DFT results

crystal & symmetry & case & theory & remark & result \\
\hline
BaZn2GaSn & I4mm, no. 107 & - & DFT-PBEsol & - & bulk elastic modulus 53 GPa \\
Al5AsSb4 & R3m, no. 160 & uniaxial strain ε = +3% along [1-100] & DFT (r2SCAN) & - & cell volume per atom 29 A^3/atom \\
Be2F3I & Cm, no. 8 & - & HSE06+D3 & - & calculated lowest direct bandgap 6.109 eV \\
arsenopyrite-type iridium dinitride & - & uniaxial strain ε = +2.4% along [010] & hybrid DFT (HSE06) & - & lowest zone-centre optic mode frequency (negative when imaginary) 180.0 cm^-1 \\
SrMgSi3 & I-4m2, no. 119 & - & hybrid DFT (HSE06) & - & near-Fermi-level density of states (DOS, window half-width ≈ 0.2 eV) 0.266 states/eV per atom \\
ScPd2Ag & P4/mmm, no. 123 & - & PET-OMat-S (machine-learned potential) & - & elastic modulus C44 67.89 GPa; Poisson's ratio (Hill) 0.322; longitudinal wave velocity of the polycrystalline aggregate 4.628 km s⁻¹; polycrystalline transverse sound velocity 2.374 km s⁻¹; Debye temperature from elastic wave velocities 309.8 K \\
YWO4 & Cmmm, no. 65 & - & PET-OMAD-S (machine-learned potential) & - & lowest zone-centre optic mode frequency (negative when imaginary) 51.08 cm^-1 \\
Ba2SnMnO6 & Fm-3m & - & DFT-PBEsol & not the ground state & lowest zone-centre optic mode frequency (negative when imaginary) 109.0 cm^-1 \\
TiTa2C3 & C2/m, no. 12 & - & r2SCAN+SOC & - & cell volume per atom 11 A^3/atom \\
InGa4AlSb6 & P3m1, no. 156 & - & hybrid DFT (HSE06) & doubtful: it includes the strain energy of another functional's geometry & ΔHf -0.2 eV/atom \\
CaAgAs & P63mc, no. 186 & constrained to the CaAgSb lattice & r2SCANh & - & calculated lowest direct bandgap 0.426 eV \\
Zn2CdHgS3Se & Amm2, no. 38 & - & DFT-PBEsol & - & electron effective mass m* 0.08 mₑ \\
HfTi2N2 & Immm & - & hybrid DFT (HSE06) & - & cell volume per atom 12 A^3/atom \\
Nb2Ag & P4/nmm, no. 129 & - & r2SCAN+SOC & - & cell volume per atom 18 A^3/atom \\
TaMo3 & P2/m, no. 10 & - & MS-PBEl & - & near-Fermi-level density of states (DOS, window half-width ≈ 0.2 eV) 0.439 states/eV per atom; avg. Fermi velocity vF 7.387 10⁵ m/s \\
HfSn2GeO8 & Cmm2 & - & DFT (r2SCAN) & - & mh* (harmonic average over directions) 1.635 mₑ \\